Simulation summary

When β-Ga2O3 (C2/m) with substitutional Re_Ga at a concentration of 3.2×10²¹ cm⁻³ (8.33% of Ga sites) (neutral dopant in a periodic supercell, site coordinated by 6 O, undoped r2SCAN lattice parameters, without SOC) is calculated with r²SCAN (remark: the same calculation in HSE06 missed its lab check; dopant states pin the Fermi level, so the carrier count is an estimate), the theoretical change in the gap between the host-like VBM and CBM on doping is 0.266 eV.
We ran rev-vdW-DF2 on the band of the bend of OH bonded to Si (the higher in wavenumber of 2 such; one mode per cell) at the reacting site after the step O-H* + Si(nPr)(OMe)3 → O-Si(OMe)3* + C3H8 on a-SiO2 (4.1 OH/nm²) (computational cell 1.5 nm² in area) (remark: not checked against measurements; one small patch, and a learned potential made the glass; the product may have lower forms) and found that its IR intensity per cell from the dynamic dipole normal to the surface is 28 km/mol.
We ran HSE on a N dopant on an O site in hexagonal lanthana (spin state with total moment 1 μB for defect charge +6 and 0 μB for defect charge +5, metastable form of the defect at charge +5) (remark: it has rearranged away from the named sites; one charge is never the lowest (negative U); an unsure charge correction; from an extrapolated curve; such barriers missed their lab check, and real ones can be far lower) and found that its Marcus electron-capture barrier, q = +6 is 1.38 eV.
When CF4 adsorbed on monolayer WSe2 (freestanding) (coverage 0.66 × 10¹⁴ cm⁻², molecular state) is calculated with RPBE-D3//r2SCAN+rVV10 (remark: not checked against measurements), the binding energy to the surface (negative if bound) is -0.13 eV.
When a Si dopant on a Hf site in HfO2 (hafnia) in Pca21, no. 29 (spin state with total moment 0 μB for defect charge 0 and 1 μB for defect charge -1, metastable form of the defect at charge 0) is calculated with HSE (remark: such values missed their lab check), the reorganisation energy λ for q = 0, starting at the q = -1 equilibrium geometry is 2.13 eV, the Huang–Rhys factor on the q = 0 potential energy surface, starting from the q = -1 structure is 49, the effective vibrational energy ħΩ of the charge 0 state along the 0/-1 configuration coordinate is 40 meV, the effective vibrational energy ħΩ of the charge -1 state along the 0/-1 configuration coordinate is 26 meV and the emission bandwidth at 0 K for hole capture by a center of charge -1 is 0.49 eV.
We ran r²SCAN on hydrogen interstitial (H_i) in a-In-Sn-Zn-O with In:Sn:Zn = 1:1:1 (remark: a learned potential made the glass; not checked against measurements; the RPA puts such levels lower in energy; some of its traps are shallow in r2SCAN, and may ionise in a larger cell) and found that its std. dev. of the charge-state transition level ε(+1/-1) over sites is 0.25 eV and its SD of the (+1/-1) CTL over sites, with any downhill hop taken in both charge states is 0.25 eV.
When a surface Al atom (bonded to 3 N, and to N of the adsorbate; 0.1 Å above the adsorbate-free surface's top heavy atom; one of 2 alike) beside intact adsorbed Hf(NEtMe)4 on bare AlN(10-10) (coverage 0.59 per nm²) is calculated with PBEsol ΔSCF on r2SCAN+rVV10 geometries (remark: its lab check passed, but had no case like this; partly dissociated, with a bond stretched by over 18%; its calibration, in a metal, may not carry over; at best metastable, as a reacted form is lower), the Al 2p3/2 binding energy (referenced to the vacuum level of the adsorbate-free surface, calibrated to one measured line) is 77.31 eV.
When a Ga atom (bonded to 5 O at 1.86 to 2.17 Å) in amorphous In-Ga mixed oxide with a molar In-to-Ga ratio of 1:5 (quenched structure 4, no defects) is calculated with r2SCAN with semicore states (remark: such values missed their lab check; a learned potential made the glass), the ⁷¹Ga quadrupolar coupling constant C_Q is 37.1 MHz.
When an O atom (bonded to 2 Ga and 2 Zn at 1.92 to 2.14 Å) in amorphous InGaZnO_x (In/Ga/Zn molar ratio 1/3/2) (quenched structure 8, no defects) is calculated with r2SCAN with semicore states (remark: such values missed their lab check; a learned potential made the glass), the ¹⁷O quadrupolar coupling constant C_Q is 2.50 MHz.
We ran HSE on a C vacancy with added H near the interface of SiO2 on the polar faces of 4H-SiC (distance from interface 1 3.8 Å, within 4H-SiC, (0001) Si-face in contact with SiO2) (remark: one site in one model; the passivant doesn't stay bonded at the defect; not checked against measurements) and found that its binding energy of H (positive for bound) referenced to the H interstitial 7.0 Å deep in 4H-SiC, EF at the conduction-band minimum of 4H-SiC is 0.99 eV.
When CH3CH2CH2CH* dissociation to CH3CH2CH2C* + H* at the (111) surface of platinum is calculated with harmonic transition-state theory on RPBE//rev-vdW-DF2, the log10 k_fwd (s⁻¹) at 200 °C is 10.3, the log10 k_fwd (s⁻¹) at 300 °C is 10.6, the log10 k_fwd (s⁻¹) at 400 °C is 10.9 and the log10 of the backward rate constant in site⁻¹ s⁻¹ at 300 °C and unit coverages is 3.7.
We ran r²SCAN on interstitial K in wurtzite beryllium oxide in P63mc, no. 186 (remark: the guest may have taken a host atom's site; this charge state isn't settled) and found that its shortest K–O separation, defect charge -3 is 2.13 angstrom.
When gaseous Co(CO)2(NO)(thf) (name: dicarbonyl(nitrosyl)(tetrahydrofuran)cobalt) is calculated with binary-encounter-Bethe (BEB) theory on Hartree-Fock orbitals with an ωB97M-V threshold (remark: not checked against measurements; its ionization threshold is unsure; Hartree-Fock's electronic state differs from DFT's, so it's rougher; spin-contaminated), the electron-impact ionisation rate coefficient for Maxwellian electrons at kT = 2 eV is 6.6e-16 m³/s, the electron-impact ionisation rate coefficient for Maxwellian electrons at kT = 3 eV is 3.8e-15 m³/s, the electron-impact ionisation rate coefficient for Maxwellian electrons at kT = 5 eV is 2.2e-14 m³/s and the electron-impact ionisation rate coefficient for Maxwellian electrons at kT = 10 eV is 1.2e-13 m³/s.
We ran optB86b-vdW on r2SCAN geometries on sodium impurity atoms dissolved in MoN (molybdenum mononitride) in Pnma, no. 62 (rich limits from the elemental reference phases or the onset of spontaneous vacancy formation, neglecting secondary compound phases) (remark: not checked against measurements; the perfect host can distort, which makes this less sure; this route is in doubt) and found that its Mo-rich equilibrium activation enthalpy of interstitial diffusion, with its most stable site as the zero of energy is 9.13 eV and its N-rich equilibrium activation enthalpy of interstitial diffusion, with its most stable site as the zero of energy is 10.21 eV.
We ran r2SCAN+rVV10 on a single Au adatom on Fe(100) (remark: this method missed its lab check on barriers) and found that its activation energy for adatom hopping along the easiest direction is 0.608 eV and its activation energy for adatom exchange with a surface atom is 0.991 eV.
When In interstitial migration in RuSi (ruthenium monosilicide) in Pm-3m, no. 221 is calculated with r²SCAN, the Bader atomic charge of indium in the transition-state configuration is 0.15 e, the magnetic moment of In at the transition state is 0 μ_B, the transition-state relaxation volume is 37.3 Å3, the shortest In-Si interatomic distance at the saddle point is 2.31 angstrom and the shortest In-Ru interatomic distance at the saddle point is 2.40 angstrom.
We ran harmonic transition-state theory on r2SCAN+rVV10//rev-vdW-DF2 on Al(CH3CH(CH2)CH3)2(CH2CHCH2)* → Al(CH3CH(CH2)CH3)2* + CH2CHCH2* on Al-terminated Ni2Al3(10-11) (remark: the same calculation in rev-vdW-DF2 missed its lab check on barriers) and found that its log10 k_fwd (s⁻¹) at 200 °C is 11.1, its log10 k_fwd (s⁻¹) at 300 °C is 11.4, its log10 k_fwd (s⁻¹) at 400 °C is 11.6, its log10 of the backward rate constant in site⁻¹ s⁻¹ at 300 °C and unit coverages is 6.4 and its log10 γ at 300 °C, γ = reaction probability per gas-surface collision is 0.0.
We ran transition-state theory with Eckart tunneling on ωB97M-V//ωB97X-D3(BJ) on the vapor-phase conversion of TaCl5 and GeH3 into TaCl4 and GeH3Cl by an abstraction mechanism (remark: not checked against measurements; overstated, as the saddle lies below the reactants; strong spin-orbit coupling is left out) and found that its log10 of the high-pressure-limit rate constant (cm³ molecule⁻¹ s⁻¹) at 100 °C is -11.1, its log10 of the high-pressure-limit rate constant (cm³ molecule⁻¹ s⁻¹) at 200 °C is -11.6, its log10 of the high-pressure-limit rate constant (cm³ molecule⁻¹ s⁻¹) at 300 °C is -12.0 and its log10 of the high-pressure-limit rate constant (cm³ molecule⁻¹ s⁻¹) at 400 °C is -12.2.
We ran GGA-PBEsol on randomly distributed substitutional Si on Al sites in RuAl (ruthenium aluminide) in Pm-3m, no. 221 (concentration 50% on the aluminum sublattice, 25.0 per 100 sites overall) and found that its closest Al···Al contact is 2.86 angstrom, its d_min(Al–Si) is 2.87 angstrom, its d_min(Al–Ru) is 2.49 angstrom, its closest Si···Si contact is 2.92 angstrom, its d_min(Si–Ru) is 2.44 angstrom and its closest Ru···Ru contact is 2.76 angstrom.
We ran r²SCAN on a Zn atom (bonded to 4 O; 3.08 Å from the defect) at interstitial H (charge +1; as a hydroxyl; nearest metals Ga at 2.2 Å, Ga at 2.4 Å, Zn at 2.5 Å, Zn at 2.7 Å and Zn at 2.9 Å) in amorphous Ga-Zn mixed oxide with a molar Ga-to-Zn ratio of 1:2 (remark: such values missed their lab check; a learned potential made the glass) and found that its ⁶⁷Zn C_Q is 21.5 MHz and its asymmetry ηQ of the quadrupole coupling tensor is 0.39.
When Sn-substituted cubic BN (F-43m) ([Sn] = 2.7×10²¹ cm⁻³, 3.12% of B sites) (periodic neutral impurities, r2SCAN lattice of the undoped host, spin-orbit coupling neglected) is calculated with LAK on r2SCAN geometries (remark: the same calculation in HSE06 missed its lab check), the theoretical band gap change of the undoped host at the same electron concentration in a jellium background is -0.047 eV, the optical mass of the pristine host at the same free-electron density with compensating jellium is 0.448 m_0 and the Drude plasma frequency of the pristine host with the same electron concentration and a uniform compensating background is 2.86 eV.
We ran HSE06-D3(BJ)//r2SCAN+rVV10 on the ligand transfer F* + HCOOH → HCOO* + HF, which hands HCOO to a top Zr atom (originally bonded to 6 F) on β-ZrF4(100) slab (periodic surface cell, 1.54 nm² in area) (remark: not checked against measurements; the product has a lower form) and found that its energy change of reaction, separated reactants to products after desorption is 0.49 eV and its product desorption energy is 0.65 eV.
When Zr_ad on free-standing ML h-BN is calculated with HSE (remark: not checked against measurements), the binding energy of the free neutral atom to the sheet (positive if bound) is 0.69 eV.
When the oxidative addition reaction Rh(CH2CHCH2)(CO)2 + N2H4 → Rh(CH2CHCH2)(NH2)2(CO)2 in the gas phase is calculated with transition-state theory with Eckart tunneling on CCSD(T)//ωB97X-D3(BJ) (remark: the same calculation in ωB97M-V missed its lab check on rates; spin-contaminated; may be far slower at low pressure; its basis overbinds saddles with such heavy atoms, so the barrier is probably too low), the log10 of the high-pressure-limit rate constant (cm³ molecule⁻¹ s⁻¹) at 100 °C is -38.9, the log10 of the high-pressure-limit rate constant (cm³ molecule⁻¹ s⁻¹) at 200 °C is -33.7, the log10 of the high-pressure-limit rate constant (cm³ molecule⁻¹ s⁻¹) at 300 °C is -30.3 and the log10 of the high-pressure-limit rate constant (cm³ molecule⁻¹ s⁻¹) at 400 °C is -27.9.
We ran HSE06 at r2SCAN's lattice on B on Si's site next to La on Hf's site in HfSiO4 in I41/amd (charge 0, Cs symmetry, local vibrational mode: the 2nd highest of 3) (remark: its lab check passed, but had no case like this; may lie within the host's longitudinal optical band) and found that its harmonic wavenumber ν̃ is 1185 cm^-1.
We ran rev-vdW-DF2 on Si at the transition state for diffusion into the stepped Mo(321) surface (θ = 1.8 Si atoms nm⁻², between the preferred surface site and the preferred subsurface site 2.15–4.3 Å deep) (remark: a whole plane shifted sideways, so it may depend on the slab's size; the saddle leads to a state with a displaced host atom) and found that its largest atomic displacement in the host lattice is 0.68 angstrom and its elastic strain energy stored in the host lattice is 4.86 eV.
When single Sn atom on free-standing monolayer 1H-MoTe2 with a single Mo vacancy (relaxed adsorption geometry) is calculated with r2SCAN+rVV10 (remark: this method missed its lab check), the out-of-plane distance from the center plane of the sheet is 3.18 angstrom.
We ran ωB97X-D3(BJ) on the product complex of the gas-phase ligand exchange Mo((CH3)3CN)2(N(CH3)2)2 + Al(CH3)3 → Mo((CH3)3CN)2(N(CH3)2)(CH3) + Al(N(CH3)2)(CH3)2 (spin-zero state) and found that its entropy relative to the separated reactants at 298 K and 1 bar is -258.0 J/(mol K), its internuclear distance R(N–Al) of the additional bond between the two reactant fragments is 1.93 angstrom, its order of the additional nitrogen-aluminum bond between the two reacting species from Mayer analysis is 0.58 and its sum of Hirshfeld atomic charges Σq over the fragment from reactant 1 is 0.23 e.
We ran HSE06 on r2SCAN geometries on interstitial Zn at the core of the 90° Shockley partial dislocation with As core atoms in AlAs (aluminum arsenide) in F-43m, no. 216 (Burgers vector 1/6⟨112⟩, line along ⟨110⟩, glide plane (111), core structure: glide set, with the double-period reconstruction, one defect per 16.1 Å of line) (remark: the same calculation in r2SCAN missed its lab check in Si; the core shifts or is rebuilt, so it depends on the defects' spacing; includes the potential of a charged line, which depends on the cell) and found that its binding energy to the dislocation (positive = attractive) for a mid-gap Fermi level, charge state -2 at the core and +2 in the bulk is 1.87 eV.
When the reaction Ni(Me-amd)2(g) + 8 O3(g) → Ni(s) + 4 CO2(g) + 4 HCN(g) + 7 H2(g) + 8 O2(g) (Me-amd: N,N'-dimethylacetamidinate) is calculated with r2SCAN+rVV10//rev-vdW-DF2 (remark: this method missed its lab check, putting depositions too far uphill), the ΔE_rxn (electronic) is -22.36 eV, the reaction free energy at 200 °C with each gas at 1 bar is -32.97 eV, the reaction free energy at 300 °C with each gas at 1 bar is -34.86 eV and the reaction free energy at 400 °C with each gas at 1 bar is -36.75 eV.
We ran PBEsol on HSE06 geometries on a Mo dopant on a Sn site in rutile tin dioxide (charge +1, spin 1/2, about D2h symmetry, nucleus: Sn with 6 O at 2.05 to 2.10 Å, 3.21 Å from the atom with the most spin, mean of 2 alike) (remark: the isotropic part lacks core polarization) and found that its Fermi contact term of the ¹¹⁹Sn hyperfine interaction is -1839 MHz and its anisotropic part (A∥ − a)/2 of the ¹¹⁹Sn hyperfine interaction is -14.5 MHz.
We ran r2SCAN+rVV10 on the ligand transfer F* + Al(CH3)3 → CH3* + AlF(CH3)2, which hands CH3 to a top Al atom (originally bonded to 6 F; already with 1 CH3 in place of as many F) on α-AlF3(01-12) at the hexacoordinated surface site (periodic surface cell, 1.92 nm² in area) (remark: the ligand ends on another atom) and found that its zero-point correction to ΔEr, non-interacting reactants to non-interacting products is 0.03 eV.